Simulation summary

We ran r²SCAN on the (010) surface plane of orthorhombic AlBInSb3 (Imm2, #44) (8.3 Å slab) and found that its density of states within about 0.2 eV of the Fermi energy is 0.110 states/eV per atom.
When Ca2NI (P63/mmc) is calculated with HSE, the calculated largest energy gap near the Fermi level is 3.438 eV and the calculated electronic gap between occupied and empty levels is 3.438 eV.
When the (010) surface plane of monoclinic Hf2S3 (C2/m, #12) (21.2 Å slab) is calculated with SG4, the E_vac − EF is 3.86 eV.
When a neutral Co vacancy in orthorhombic CoNiPt2 (Pmm2, #25) (supercell size: 32 atoms) is calculated with r²SCAN, the average nearest-neighbor outward relaxation at the defect site is -0.009 angstrom and the maximum change in position of a host atom is 0.119 angstrom.
When orthorhombic Ir4MgSb3Sr2 (C222, #21) is calculated with LDA, the density of states within about 0.4 eV of the Fermi energy is 0.538 states/eV per atom.
We ran PET-MAD-S 1.6 (machine-learned potential) on a neutral Se vacancy (site 1 of 4) in trigonal Pt2S2Se4Ta (P3m1, #156) (36-atom cell, chemical potentials of the pure elements) (remark: doubtful: it includes the strain energy of another functional's geometry) and found that its energy of formation is 2.14 eV.
We ran MACE-MPA-0 (machine-learned potential) on Bi at the Si position in HP3-S2Si (1 out of 16) and found that its energy of substitution is 2.29 eV.
When Heusler Au2HfIn is calculated with SCAN+rVV10, the density of states within about 0.4 eV of the Fermi energy is 0.293 states/eV per atom.